Simulation summary

formula  space group  system  method  remark  result
orthorhombic ordered Mg<sub>0.75</sub>Hg<sub>0.25</sub>S  Cmmm  -  r2SCAN  without LO-TO splitting  highest optical phonon frequency at Γ 320 cm^-1
trigonal O<sub>9</sub>Sr<sub>3</sub>Ti<sub>2</sub>Zr  P-3m1  (0001) in-plane biaxial strain of +2.4%  GW (G0W0 from HSE06)  -  calculated lowest direct band-gap energy E<sub>dir</sub> 4.218 eV
rhombohedral Cd<sub>2</sub>HfO<sub>6</sub>Sn  R3  (0001) plane strained biaxially by +3%, remaining dimensions unchanged  MACE-MPA-0 (machine-learned potential)  -  energy difference ΔE with respect to the unstrained lattice 28.73 meV per atom; mean in-plane stress σ<sub>∥</sub> (positive = tensile) 11.08 GPa
rhombohedral NaPt<sub>2</sub>Se<sub>3</sub>  R-3m  -  Hartree-Fock  doubtful: it relaxed to a cell whose proportions differ from the given one's by over 8%  wavenumber of the lowest-lying optical phonon at the Brillouin zone centre (negative if imaginary) 21.51 cm^-1
monoclinic ordered Ga<sub>0.75</sub>Al<sub>0.25</sub>As  Cm  -  MACE-MPA-0 (machine-learned potential)  -  V/N 23.8 Å^3/atom
monoclinic Cl<sub>3</sub>I<sub>3</sub>In<sub>4</sub>Na<sub>2</sub>  C2  -  r2SCAN  -  average ε<sub>∞</sub> 5.481; n<sub>∞</sub> (orientational average) 2.341
B3PAsSb  Imm2  at 6 GPa  PBEsol  -  V/N 13.6 Å^3/atom
LaSe2  Immm  +1.5% biaxial strain in the (010) plane  r²SCAN0+SOC  -  calculated lowest direct band-gap energy E<sub>dir</sub> 2.951 eV; energy difference ΔE with respect to the unstrained lattice 3.585 meV per atom; mean in-plane stress σ<sub>∥</sub> (positive = tensile) 1.262 GPa
tetragonal BaMgO<sub>2</sub>  P4/mmm  -  r²SCAN+D3(BJ)  doubtful: it includes the strain energy of another functional's geometry  energy of mixing ΔE<sub>mix</sub> (reference states: MgO and BaO, both in space group Fm-3m) 717.2 meV per atom
orthorhombic ordered In<sub>0.5</sub>Al<sub>0.5</sub>Sb  Pmn2<sub>1</sub>  -  PET-OMAD-S (machine-learned potential)  -  V/N 31.7 Å^3/atom
rhombohedral Cd<sub>3</sub>MgTe<sub>5</sub>Zn  R3m  -  LDA  -  harmonic average of the effective mass of holes over crystal directions 0.165 m_0
HfZnIn2  P4/mmm  -  PET-OMAD-S (machine-learned potential)  -  Hill shear modulus 46.10 GPa; modulus of elasticity (Hill average) 118.2 GPa; C11 136.7 GPa; C12 65.37 GPa; C13 66.83 GPa; C33 140.9 GPa